Within optB86b-vdW, the (001) surface plane of CoGe (cobalt monogermanide) in #62 (6.0 Å thin film) is found to have an electron work function of 4.76 eV.